formula; symmetry; theory; remark; magnetization M [Bohr magnetons per atom]
Bi2CdFeO6; R3, no. 146; r²SCAN; -; 0.00
CoZrBr6; P2_1, no. 4; r²SCAN+U; the magnetic order is undecided; 0.00
Nd3CoNi2Ga3; P-6, no. 174; PBE; 4f moments left out; 0.00
TiSiAs; I4/mmm, no. 139; r²SCAN+rVV10; -; 0.00
K2Fe4O7; P-31m; r²SCAN; -; 0.00
KHgVO4; Cmcm, no. 63; r²SCAN; -; 0.00
potassium triborate; Pmc2_1, no. 26; HSE06; -; 0.00
cesium tetrabromopalladate(II); P4/mmm, no. 123; optB86b-vdW; -; 0.00
CaEu3Sb3Te; Pm-3m, no. 221; r²SCAN; -; 0.00
Fe3Ga2Ge3; P-4n2, no. 118; r²SCAN; -; 0.00
AgSc2Se4; Fd-3m, no. 227; r²SCAN+rVV10; -; 0.00
BC3; R-3m, no. 166; r²SCAN+rVV10; -; 0.00
Zr3Pd3Bi4; I-43d; r²SCAN+rVV10; -; 0.00
SrLu2O(BO3)2; Amm2; r²SCAN; -; 0.00
lithium hexafluorosilicate; P312, no. 149; PBE; -; 0.00
Ba3Er4O9; P3, no. 143; r²SCAN; 4f moments left out; 0.00